Simulation summary

| crystal | symmetry | case | functional | remark | calculated minimum vertical band gap [eV] |
|---|---|---|---|---|---|
| Na4GeO3 | Cc | on the lattice of Na4SnO3 | r2SCAN | - | 2.304 |
| MoSe$_{2}$ | - | atomically thin sheet | HSE06 | - | 2.064 |
| InGaAlP$_{3}$ | Cm | -1% uniaxial strain along [010] | PBE+D3(BJ) | - | 1.673 |
| LiLaHfTiO6 | F-43m | at 10 GPa | HSE06 | - | 4.003 |
| SnGeSiO$_{6}$ | P2 | - | r2SCAN0 | - | 5.657 |
| GaSc$_{4}$N$_{5}$ | I4/m | on the lattice of InSc4N5 | HSE03 | - | 2.271 |
| ZnCd5Te6 | P31m | +1% biaxial strain in the (0001) plane | HSEsol | - | 1.421 |
| PbAs$_{2}$Se$_{2}$Te$_{2}$ | R$\bar{3}$m | on the lattice of PbAs2S2Te2 | LDA | doubtful: the gap is so narrow that the bands may be crossed or inverted | 0.089 |